{"formula": "non-crystalline In–Ga–Zn oxide with [In]:[Ga]:[Zn] = 1:3:6", "case": "O atom (bonded to 2 Ga and 2 Zn; to 2 Ga and 1 Zn without the defect; 2.80 Å from the defect) at an O vacancy (charge 0; the missing O was bonded to 2 Ga and 1 Zn; nearest metals Ga at 1.0 Å, Ga at 2.0 Å, Zn at 2.4 Å, Zn at 3.1 Å and Zn at 3.6 Å)", "xc": "HSE06 on r²SCAN geometries", "remark": "such values missed their lab check; a learned potential made the glass", "¹⁷O NMR quadrupolar coupling parameter C_Q [MHz]": -4.03}
{"formula": "pristine (110) face of NiAl", "case": "ordered monolayer of the phosphonic acid C4H11O3P (R-PO(OH)2 → RPO3H* + ½ H2, R = butyl)", "xc": "r²SCAN+rVV10 on rev-vdW-DF2 geometries", "remark": "not checked against measurements; a small difference, which magnifies errors", "ΔE_rxn per additional molecule for a coverage change from 3.46 to 4.33 nm⁻² (exothermic if negative) [eV]": -2.9}
{"formula": "Sc-doped antipolar orthorhombic Pbca Hf0.5Zr0.5O2 with 12.5% Sc on the cation sites and 3.12% charge-compensating O vacancies on the O sites", "case": "ε_xx = ε_yy = 0% referred to the polar phase's (001) plane, this phase's own lowest-energy orientation, one SQS realization, Hf14Zr14Sc4O62", "xc": "HSE06 on r²SCAN+rVV10 geometries", "remark": "not checked against measurements", "energy referenced to the polar Pca21 film [meV per formula unit]": -1.2}
{"formula": "InSb (space group F-43m) doped with 2.3×10²⁰ cm⁻³ S occupying 1.56% of the Sb sublattice", "case": "ordered neutral dopants, r2SCAN+rVV10 lattice parameters of the pristine host, spin-orbit coupling neglected", "xc": "TASK on r²SCAN geometries", "remark": "not checked against measurements; the Fermi level is uncertain; the sampled k-points may miss some valleys", "Fermi level position above the CBM [eV]": 0.971}